{"formula": "SiO2 on Si0.75Ge0.25(110) pseudomorphic to Si", "case": "Si dangling bond (backed by three Si, a centre of the Pb family) near the interface, 0.7 Å into the Si0.75Ge0.25 from interface 2, total charge 0, reaction: Si• + H2 → Si-H + H", "xc": "r2SCAN+rVV10", "remark": "one path at one site in one model; the same calculation in HSE06 missed its lab check", "reaction energy referenced to isolated reactants, with the products fully separated [eV]": 1.27}
{"formula": "arsenic dangling bond with two Ga and one In back-bond neighbors near the interface between Al2O3 and In0.5Ga0.5As(110)", "case": "1.0 Å into the In0.5Ga0.5As from interface 1, the upper (110) face of In0.5Ga0.5As against Al2O3, total charge 0, reaction: As• + HCl → As-Cl + H", "xc": "LC-ωPBE", "remark": "one path at one site in one model; may include a change elsewhere in the stack; not checked against measurements", "reaction energy referenced to isolated reactants, with the products fully separated [eV]": 1.65}